Simulation summary

(101) surface of α-cristobalite SiO2 with 4.9 Q³ silanols per nm², reaction O-InMe2* + NH2 → O-InMe(CH2)* + NH3 (hydrogen abstraction by a radical; following O-H* + InMe3 → O-InMe2* + CH4; the grafted In is bonded to one O and one OH of the surface), 1.63 nm² surface cell
functional: r2SCAN+rVV10
N-H distance at the transition state (a bond that the reaction forms): 1.31 Å
C-H distance at the transition state (a bond that the reaction breaks): 1.29 Å
lower bound on the transition state's imaginary frequency: 1382 cm-1

bare β-Si3N4(0001), etch step *NH2 + *NH → *N + NH3(g) (NH3 forming from NH2 and a neighbouring NH; once the site has reacted with 3 HF), 1.50 nm² cell
functional: r2SCAN+rVV10
remark: the surface is metastable, as it has a lower form
N-H distance at the transition state (a bond that the reaction forms): 1.37 Å
N-H distance at the transition state (a bond that the reaction breaks): 1.33 Å
N-Si distance at the transition state (a bond that the reaction breaks, shorter of two): 1.77 Å
N-Si distance at the transition state (a bond that the reaction breaks, longer of two): 3.23 Å
lower bound on the transition state's imaginary frequency: 1482 cm-1

adsorbate-free ZrN(100), etch step *NH + HBr(g) → Br (on 1 Zr) + *NH-H (HBr splitting its H-Br bond; once the site has reacted with 1 HBr), surface unit cell of 1.36 nm²
functional: r2SCAN+rVV10
N-H distance at the transition state (a bond that the reaction forms): 1.74 Å
Br-H distance at the transition state (a bond that the reaction breaks): 1.55 Å
lower bound on the transition state's imaginary frequency: 163 cm-1

AlN(10-10), with one NH2 on each top Al and one H on each top N, reaction N-AlMeCl* + NH2 → N-AlCl(CH2)* + NH3 (hydrogen abstraction by a radical; following N-H* + AlMe2Cl → N-AlMeCl* + CH4; the grafted Al is bonded to one N and one NH2 of the surface), 0.93 nm² cell
functional: r2SCAN+rVV10
N-H distance at the transition state (a bond that the reaction forms): 1.36 Å
C-H distance at the transition state (a bond that the reaction breaks): 1.25 Å
lower bound on the transition state's imaginary frequency: 1119 cm-1